DFT results

r2SCAN ΔSCF on r2SCAN+rVV10 geometries run on bare Ge(100), with buckled dimers (p(2×2)), C atom (bonded to 2 H and 2 C) of intact adsorbed EtCOOH, coverage 0.78 per nm² (remark: less sure, as electrons probably drifted into a level that the hole pulls down) finished: binding energy E_b of the carbon 1s level with respect to the vacuum level of the surface without adsorbates (calibrated to one measured line) = 290.92 eV
DFT (r2SCAN) run on Zn segregated at the Σ9 (114)[1-10] symmetric tilt grain boundary in fcc Rh, 1 solute atom per 1.23 nm² (remark: only its sign was checked against measurements; the host has moments that may be an artifact; the fracture surfaces are metastable) finished: solute-induced change in the work of separation per solute atom in the Rice-Wang model, lowest-energy site on either fracture surface (negative = embrittling) = -0.54 eV, change in work of separation per unit area (solute at its most stable site on either fracture surface) = -0.07 J m⁻²
r2SCAN+rVV10 run on Zr(NEtMe)4 adsorbed on bare rutile SnO2(110), non-dissociative adsorption, θ = 0.58 nm⁻² (remark: the gap nearly closes, so it's sensitive to the cell and method; at best metastable, as a reacted form is lower in r2SCAN+rVV10) finished: closest bonding distance of adsorbate N to surface Sn = 2.29 Å, closest bonding distance of adsorbate Zr to surface O = 2.07 Å, largest change in Zr-N bond length on adsorption = 0.269 Å, largest change in C-N bond length on adsorption = 0.048 Å, largest change in C-H bond length on adsorption = -0.013 Å
r2SCAN+rVV10 on rev-vdW-DF2 geometries run on (111) face of bare silver, ordered monolayer of the amine C8H19N (R-NH2 → RNH2*, R = octyl) (remark: this kind of calculation missed its lab check; at one density or more, not every molecule is bonded to the surface) finished: surface coverage that minimizes the energy per molecule (out of 3.97, 4.63 and 5.56) = 5.56 molecules/nm²
r2SCAN on HSE06 geometries run on alpha-Al₂O₃, substitutional Si on the Al site adjacent to substitutional Cl on the O site, charge -1, spin 1/2, about C1 symmetry, nucleus: O with 3 Al at 1.82 to 1.88 Å and 1 Si at 2.03 Å, 2.03 Å from the atom with the most spin (remark: in a test radical the isotropic part was over 25% off the all-electron value) finished: isotropic part of the ¹⁷O hyperfine tensor = -46.0 MHz, ¹⁷O dipolar hyperfine coupling T (A∥ = a_iso + 2T) = -8.91 MHz
RPBE on r2SCAN geometries run on AlRh (Pm-3m, no. 221), Mo solute, chemical potentials bounded by the elemental phases or spontaneous vacancy formation, competing compounds not considered (remark: the same calculation in r2SCAN missed its lab check) finished: equilibrium activation energy Q for diffusion via Rh vacancies in the Rh-rich limit, measured from its lowest-energy site = 5.14 eV, equilibrium E_a for Al-vacancy-assisted diffusion from the ground-state site, Rh-rich = 2.75 eV, equilibrium E_a for Rh-vacancy-assisted diffusion from the ground-state site, Al-rich = 3.27 eV, equilibrium activation energy Q for diffusion via Al vacancies in the Al-rich limit, measured from its lowest-energy site = 7.22 eV
B3LYP-D4/C-PCM run on the intermediate in the aqueous cleavage of the Si-O bond of Si(CH3)(OH)2-OSiH3 (a cluster model of a low-k organosilicate) by OH⁻, 2 further explicit waters, etchant at 1 mol/L, associative path; at this point: adduct finished: Si–O distance to the leaving group = 1.832 Å
r2SCAN ΔSCF on r2SCAN+rVV10 geometries run on β-Si3N4(0001) with 6.0 NH2 and 6.0 NH per nm², O atom (in C2CoNO3; bonded to N) of the adsorbed product of the step Co(CO)3(NO) → Co(CO)2(NO)* + CO, coverage 0.67 per nm² (remark: its lab check passed, but had no case like this; the product may have lower forms; less sure, as electrons probably drifted into a level that the hole pulls down) finished: binding energy E_b of the oxygen 1s level with respect to the vacuum level of the surface without adsorbates (calibrated to one measured line) = 537.03 eV
r2SCAN with semicore states run on amorphous Ga-Zn oxide (Ga:Zn = 1:1), Zn atom (bonded to 4 O at 1.87 to 2.08 Å), defect-free, quenched sample 3 (remark: such values missed their lab check; a learned potential made the glass) finished: ⁶⁷Zn quadrupole coupling C_Q (eQV_zz/h) = -23.2 MHz
r2SCAN on HSE06 geometries run on m-HfO₂, substitutional N on the O site adjacent to substitutional Mg on the Hf site, charge 0, spin 1/2, on the O site with 3 Hf at a mean 2.08 Å, about C1 symmetry, nucleus: N with 1 O at 1.37 Å, 2 Hf at 2.21 to 2.24 Å and 1 Mg at 2.37 Å, part of the defect and with the most spin (remark: in a test radical the isotropic part was over 25% off the all-electron value) finished: a_iso(¹⁴N) = 52.4 MHz, ¹⁴N anisotropic hyperfine constant b (A∥ = a + 2b) = 37.0 MHz
ωB97M-V/SMD//B3LYP-D4 with no outer waters run on [CeO(C₂H₅NO₂)(H₂O)₅]2+ (solvent: water), pentagonal bipyramidal, singlet, ligand bound by 1 carboxyl O, protonated at amine N; ligand, in any protonation state: glycinate finished: Ce–O(carboxy) WBI = 0.44, Ce–oxo Wiberg bond index = 2.27, lowest Ce–O(H2O) WBI = 0.30, largest Ce–water Wiberg bond order = 0.33
DFT (LDA) run on perovskite CaTiO3 with 2 Bi for Ca and 2 Sc for Ti in 8 formula units, one quasi-random cell, stress-free, space group P1, pseudocubic axes a ≤ b ≤ c (remark: the same calculation in PBEsol on the r2SCAN+rVV10 structure missed its lab check) finished: ε_∞,aa = 6.08, ε_∞ along b = 6.19, optical permittivity ε_∞ along c = 6.08
r2SCAN+rVV10 run on slab model of the orthorhombic Pca21 Hf₀.₅Zr₀.₅O₂ (011) surface (free-standing, 8 cation layers), P along c, Hf and Zr ordered on alternate planes, 1 NH substituted for as many O per 37 Å² on each face (remark: not checked against measurements; it may have no barrier to the lower form; only metastable) finished: layer-averaged bond length for cation layer 1 (layer 1 at the positive polar face) = 2.089 Å, layer-averaged bond length for cation layer 2 (layer 1 at the positive polar face) = 2.143 Å, layer-averaged bond length for cation layer 3 (layer 1 at the positive polar face) = 2.122 Å, layer-averaged bond length for cation layer 4 (layer 1 at the positive polar face) = 2.114 Å, layer-averaged bond length for cation layer 5 (layer 1 at the positive polar face) = 2.121 Å, layer-averaged bond length for cation layer 6 (layer 1 at the positive polar face) = 2.144 Å
rev-vdW-DF2 run on SiH₄ adsorbed on the Ru(10-15) surface precovered with 5.9 × 10^14 Si atoms/cm², cell cross-section 1.35 nm^2 (remark: it may split as it lands) finished: shortest interfacial Si–Ru bond, adsorbate Si to surface Ru = 2.43 Å, shortest interfacial H–Ru bond, adsorbate H to surface Ru = 1.68 Å, longest Si–H bond in the adsorbed species = 1.87 Å
r2SCAN+rVV10 run on bare α-quartz SiO₂(0001) reconstructed with surface Si-O-Si bridges, band of the rock of CH3 bonded to Si (the highest in wavenumber of 3 such; 3 modes per cell) at the reacting site after the step SiMe3(NMe2) → SiMe3* + NMe2*, supercell cross-section 1.4 nm² (remark: such values missed their lab check in r2SCAN+rVV10; the product may have lower forms) finished: ω_harm (intensity-weighted mean) = 859 cm^-1, ω_harm (D in place of H) = 747 cm^-1
r2SCAN+rVV10 run on a (101) superlattice of rutile TiO2 and GeO2, 1 and 3 cation planes in turn, stress-free, space group P21/c, the ideal rutile cell's axes (remark: not checked against measurements) finished: a-axis length = 4.438 Å, unit-cell edge length b = 4.441 Å, unit-cell dimension c = 2.909 Å, volume per formula unit = 28.67 Å^3, largest cell-angle deviation Δθ_max from 90° = 0.2 °
DFT (r2SCAN) run on wurtzite ZnO (P63mc), Ag on Zn's site next to Na on Zn's site, in its lowest form at each charge (remark: the pair may not be bound; not checked against measurements) finished: V_rel (q = -2, E_F = VBM) = 10.6 Å^3, relaxation volume in charge state -2 with the Fermi level at the conduction band minimum = 7.3 Å^3, formation energy shift per percent of tensile biaxial (001) strain, q = -2, at E_F = E_V = -108 meV/%, strain coefficient of the formation energy for uniaxial stress along [100], tension positive, charge state q = -2, E_F = VBM = -28 meV/%
hybrid DFT (HSE06) run on rhombohedral perovskite AlLaO₃, O vacancy defect adjacent to substitutional N on the O site, ground-state configuration in each charge state (remark: rough, as the host's stress is far from linear; not checked against measurements) finished: ΔE_form at ε_vol = -1.5% (hydrostatic), q = -1, E_F at VBM = 24 meV, ΔE_form at ε_vol = +1.5% (hydrostatic), q = -1, E_F at VBM = -29 meV, ΔE_form (+2% biaxial strain, (001) plane, q = -1, E_F at VBM) = -141 meV, formation enthalpy change of the defect in charge state -1 with uniaxial loading along [100] to -1% strain, preferred orientation, Fermi energy at the valence-band edge = -115 meV, formation enthalpy change of the defect in charge state -1 with uniaxial loading along [100] to +1% strain, preferred orientation, Fermi energy at the valence-band edge = -74 meV
LAK with a full core hole on r2SCAN geometries run on amorphous In-Zn-O with In:Zn = 1:5, O atom (neighbours Zn at 2.03 Å (which has 4 O), In at 2.15 Å (5 O), In at 2.21 Å (5 O), In at 2.28 Å (6 O); 2.7 Å from the defect) at an O vacancy (charge 0; the missing O was bonded to 1 In and 3 Zn; nearest metals Zn at 1.7 Å, Zn at 1.8 Å, Zn at 2.1 Å, In at 2.2 Å and Zn at 2.9 Å), broadening of 1 eV, energy axis shifted so the ZnO peak matches experiment (remark: not checked against measurements; a learned potential made the glass; it may ionize in a larger cell) finished: oxygen K-edge photoabsorption cross section at peak 1 of 3 = 1.04 Mb, O K-edge XANES peak height (absolute cross section, 2nd of 3 peaks) = 0.73 Mb, photoabsorption cross-section σ at the 3rd of 3 O K-edge peaks = 0.48 Mb
DFT (PBEsol) run on cubic Sc₂O₃ (Ia-3, no. 206), interstitial Al (Alᵢ) diffusion, path: the lowest for long-range travel, charge +3 (remark: not checked against measurements) finished: migration barrier = 1.56 eV
rev-vdW-DF2 run on H-terminated In₀.₅Ga₀.₅P(001)-(2×2), band of the P-P stretch of PH2 bonded to P (one mode per cell) at the reacting site after the step PH3(g) + H* → PH2* + H2(g) (at a surface P atom; with one H on each dimer), supercell cross-section 1.3 nm² (remark: the product may have lower forms) finished: average length of the stretching bonds = 2.206 Å
DFT (r2SCAN) run on Cu (Fm-3m, no. 225), (100) cleavage with Ti replacing Cu atoms at the fracture plane, 1 Ti per 4 primitive in-plane unit cells (planar density 3.92 × 10¹⁴ cm⁻²), electrically neutral cell, fracture plane between layers initially 1.79 Å apart finished: max. atomic magnetic moment (rigid opening displacement δ = 0.45 Å) = 0.67 μ_B, max. atomic magnetic moment (rigid opening displacement δ = 0.65 Å) = 0.75 μ_B, max. atomic magnetic moment (rigid opening displacement δ = 0.9 Å) = 0.82 μ_B, max. atomic magnetic moment (rigid opening displacement δ = 1.4 Å) = 0.90 μ_B, max. atomic magnetic moment (rigid opening displacement δ = 2.2 Å) = 0.99 μ_B, maximum local magnetic moment at large rigid separation = 1.04 μ_B
DFT (r2SCAN) run on Hf₀.₇₅Zr₀.₂₅O₂:Mg (6.25 cat%) in the monoclinic P21/c phase with compensating V_O on 3.12% of sites, unstressed, disorder represented by a single Hf₂₃Zr₇Mg₂O₆₂ quasirandom cell (remark: not checked against measurements) finished: pseudocubic lattice parameter, shortest axis = 5.130 Å, intermediate axis length of the pseudocubic unit cell = 5.161 Å, longest pseudocubic lattice parameter = 5.300 Å
r2SCAN+rVV10 with HSE06 band edges run on stibnite Sb₂S₃, substitutional Ge on the Sb site, at the 4c position, 5 × S at ⟨d⟩ = 2.70 Å (remark: such peaks were too low in GaN; this method missed its lab check on levels) finished: photoluminescence peak energy for radiative recombination of a conduction-band electron with the defect in charge state 0 = 0.75 eV